crystal, symmetry, system, theory, remark, result
ordered Cd₀.₂₅Zn₀.₇₅Se₀.₆₂₅S₀.₁₂₅Te₀.₂₅, Cm, -, DFT (PBEsol), -, orientationally averaged effective hole mass (harmonic average) 0.203 m₀; mixing energy relative to CdZn₃Se₃Te and CdZn₃S₃Te in the Imm2 structure 1.442 meV per atom
Cu₄P₄As₃N₅, P1, -, DFT (PBEsol), doubtful: the gap is so narrow that the bands may be inverted, orientationally averaged effective hole mass (harmonic average) 1.112 m₀
YH2Cl, P6/mmm, -, SCAN, doubtful, orientationally averaged effective hole mass (harmonic average) 0.123 m₀
intermetallic Cs₃Rb₂AuBi₂, R3̄m, -, DFT (r2SCAN), doubtful, orientationally averaged effective hole mass (harmonic average) 1.014 m₀
Pb₆SeS₂Br₆, C2/m, -, r2SCAN+rVV10, -, orientationally averaged effective hole mass (harmonic average) 0.506 m₀; mixing energy relative to Pb₂SeBr₂ and Pb₂SBr₂ in the R3̄m structure 1.535 meV per atom
LaBrI₂, Cmcm, -, rMS-RPBEl, -, orientationally averaged effective hole mass (harmonic average) 0.720 m₀
Cs₂SnHgBr₆ (cesium tin mercury bromide), R3̄, -, mBEEF, -, orientationally averaged effective hole mass (harmonic average) 0.448 m₀
BaAlGaO4, P63, -, WC, doubtful, orientationally averaged effective hole mass (harmonic average) 2.238 m₀
MoSSe, R3m, "sheet, 2 layers", rVV10, -, orientationally averaged effective hole mass (harmonic average) 0.795 m₀
Na2PdCrF7, Imma, -, DFT (PBEsol), "doubtful: the cells may be in different spin or electronic states, so their differences needn't come from the stated change", orientationally averaged effective hole mass (harmonic average) 5.661 m₀
MnPdO₄ (manganese palladium oxide), C2/m, -, DFT (r2SCAN), not the ground state; doubtful, orientationally averaged effective hole mass (harmonic average) 2.693 m₀
KRb₄AuO₂Te, P4/mmm, -, OFR2, doubtful, orientationally averaged effective hole mass (harmonic average) 1.966 m₀
Cs₅AgO₂Te, P4/mmm, -, MS2, doubtful, orientationally averaged effective hole mass (harmonic average) 1.776 m₀
Sr2SnI6, C2/m, -, r2SCAN+rVV10, -, orientationally averaged effective hole mass (harmonic average) 1.182 m₀
Hf2SSe3, Pmn21, "sheet, 1 layer", rVV10, -, orientationally averaged effective hole mass (harmonic average) 0.192 m₀
ordered ReS₁.₅Se₀.₅, P1̄, "two-dimensional crystal, number of layers: 1", rev-vdW-DF2, -, orientationally averaged effective hole mass (harmonic average) 0.875 m₀
Hf₂ZrSnS₈ (hafnium zirconium tin sulfide), C2/m, "two-dimensional crystal, 3 ML", r2SCAN+D3(BJ), -, orientationally averaged effective hole mass (harmonic average) 2.402 m₀
Ba₃Se₂Po, P3̄m1, -, r2SCAN+D3(BJ)-ATM, -, orientationally averaged effective hole mass (harmonic average) 0.553 m₀
RbBaBr3, Pmmn, -, DFT (LDA), doubtful, orientationally averaged effective hole mass (harmonic average) 2.551 m₀
YSeF, P4/nmm, -, EV93, -, orientationally averaged effective hole mass (harmonic average) 0.468 m₀
GaB₂P₂Sb, P3m1, -, DFT (LDA), doubtful: the gap is so narrow that the bands may be inverted, orientationally averaged effective hole mass (harmonic average) 0.232 m₀
ordered Mg₀.₂₅Zn₀.₅Hg₀.₂₅S₀.₂₅Se₀.₇₅, Pm, -, DFT (r2SCAN), -, orientationally averaged effective hole mass (harmonic average) 0.322 m₀
ordered Cd₀.₂₅Zn₀.₇₅Se₀.₇₅Te₀.₂₅, P3m1, -, DFT (r2SCAN), -, orientationally averaged effective hole mass (harmonic average) 0.279 m₀
InGa₂Al₃P₆ (indium gallium aluminum phosphide), R3, -, DFT (PBEsol), -, orientationally averaged effective hole mass (harmonic average) 0.313 m₀